formula, symmetry, case, method, remark, surface energy [J/m2]
PbY2Te4, "C2/m, No. 12", "(001)-oriented surface, d_slab = 13.6 Å", r²SCAN, doubtful: it includes the strain energy of another functional's geometry, 0.70
RuTa5, "Cmmm, No. 65", "(010)-oriented surface, d_slab = 20.5 Å", WC, doubtful: it includes the strain energy of another functional's geometry, 2.89
NiEu2BaO5, "Immm, No. 71", "(100)-oriented surface, d_slab = 3.8 Å", r²SCAN, doubtful: the cell isn't fully relaxed, 1.06
Sn4Pb2S3Se3, "P2/m, No. 10", "(110)-oriented surface, d_slab = 7.2 Å", r²SCAN, -, 0.24
Al3Ga2AsSb4, "Cm, No. 8", "(010)-oriented surface, d_slab = 8.6 Å", rMS-RPBEl, doubtful: it includes the strain energy of another functional's geometry, 0.50
AgLa2Sr, "P4mm, No. 99", "(110)-oriented surface, d_slab = 10.6 Å", HSE, doubtful: it includes the strain energy of another functional's geometry, 0.57
ErPd2Sn, Fm-3m, "(110) surface, 4.7 Å film", GGA-PBEsol, -, 0.90
Sc2HfGe2, P4/mbm, "(100) surface, 7.1 Å film", HSE, doubtful: it includes the strain energy of another functional's geometry, 1.95
Ni2PtCo, "P4mm, No. 99", "(110)-oriented surface, d_slab = 5.5 Å", HSE, doubtful: it includes the strain energy of another functional's geometry, 1.70
BaSrNCl, R3m, "(11-20) surface, 15.7 Å film", PET-OMAD-S (machine-learned potential), -, 0.57
Pt4Co, "I4/m, No. 87", "(110)-oriented surface, d_slab = 12.9 Å", GGA-PBEsol, -, 2.57
CrMoTa2N4, "P-6m2, No. 187", "(11-20)-oriented surface, d_slab = 5.7 Å", GGA-PBEsol, doubtful, 2.43
CrTi5, "Cmmm, No. 65", "(100)-oriented surface, d_slab = 6.7 Å", MACE-MPA-0 (machine-learned potential), -, 1.67
Sn2SrCs2Se4, "C2/m, No. 12", "(010)-oriented surface, d_slab = 6.3 Å", r²SCAN, "doubtful: the cells may differ in a second way, such as a distortion that only some of them made, so their differences needn't come from the stated change", 0.36
Ti3Ge, Cmcm, "(010) surface, 9.1 Å film", HSE, doubtful: it includes the strain energy of another functional's geometry, 1.90
CuAgCo2, "I4/mmm, No. 139", "(100)-oriented surface, d_slab = 8.9 Å", r²SCAN, -, 1.58
NiYF5, "C2/c, No. 15", "(100)-oriented surface, d_slab = 8.1 Å", PET-OMat-S (machine-learned potential), not the ground state, 0.88
CoKRb2H6, "Fm-3m, No. 225", "(110)-oriented surface, d_slab = 8.8 Å", GGA-PBEsol, -, 0.42
YCuBi2, P4/nmm, "(100) surface, 9.0 Å film", HSE, doubtful: it includes the strain energy of another functional's geometry, 0.71
AuRbTe, "P6_3/mmc, No. 194", "(11-20)-oriented surface, d_slab = 7.0 Å", GGA-PBEsol, -, 0.25
CoU, "I2_13, No. 199", "(110)-oriented surface, d_slab = 4.4 Å", MACE-MPA-0 (machine-learned potential), -, 1.87
Fe3SnGe, R-3m, "(10-11) surface, 12.7 Å film", r²SCAN, doubtful, 1.21
Hf4Ru3Ir, I4/mmm, "(100) surface, 9.1 Å film", PET-OMAD-S (machine-learned potential), -, 2.10
CoSr3C3N3, "P6_3/m, No. 176", "(0001)-oriented surface, d_slab = 10.7 Å", GGA-PBEsol, -, 0.66
CaNaP, "F-43m, No. 216", "(110)-oriented surface, d_slab = 9.5 Å", r2SCAN+D3(BJ), -, 0.80
Sb2OS2, "Cmc2_1, No. 36", "(110)-oriented surface, d_slab = 11.1 Å", GGA-PBEsol, -, 0.31
CdUO4, "Cmmm, No. 65", "(010)-oriented surface, d_slab = 14.1 Å", CHGNet 0.3.0+D3(BJ) (machine-learned potential), -, 0.42
CoPTe, "P2_1/c, No. 14", "(010)-oriented surface, d_slab = 11.5 Å", LDA, doubtful: it includes the strain energy of another functional's geometry, 1.35
UB12, "Fm-3m, No. 225", "(001)-oriented surface, d_slab = 3.7 Å", MS-PBEl, doubtful: it includes the strain energy of another functional's geometry, 4.11
Ni3Pt4Ta2, "C2/m, No. 12", "(001)-oriented surface, d_slab = 7.5 Å", SG4, doubtful: it includes the strain energy of another functional's geometry, 2.75
Zn3CuNb2, "P6_3/mmc, No. 194", "(10-10)-oriented surface, d_slab = 4.3 Å", GGA-PBEsol, -, 1.96
Rb2CdZn2O4, C2/m, "(110) surface, 6.5 Å film", HSE, doubtful: the reference from which the result counts may be unsound, 0.43